Calculated properties

crystal & symmetry & functional & total magnetic moment per atom [μ_B/atom] \\
\hline
GeLi$_{3}$N$_{2}$Sr & P2$_{1}$/m, no. 11 & r2SCAN+rVV10 & 0.00 \\
BrO$_{3}$SbTe & P3m1, no. 156 & r2SCAN+rVV10 & 0.00 \\
PbPtTh & F$\bar{4}$3m, no. 216 & DFT-r2SCAN & 0.00 \\
Ir2TaGa & I4/mmm & DFT-PBEsol & 0.00 \\